Calculations on a surface Zr atom (bonded to 6 O, and to O of the adsorbate; 1.3 Å below the adsorbate-free surface's top heavy atom) beside reacted dicobalt hexacarbonyl tert-butylacetylene (rearranged) on hydroxylated monoclinic ZrO₂ (1̄11) facet with 4.5 μ-OH groups per nm² (adsorbate coverage of 0.75 per nm²) with HSE06 ΔSCF on r2SCAN+rVV10 geometries (remark: its lab check passed, but had no case like this; its calibration, in a metal, may not carry over; other products may be lower; less sure for a transition metal in a compound) yield a core-level Zr 3d5/2 binding energy (from the vacuum level of the adsorbate-free surface, calibrated to one measured line) of 186.23 eV.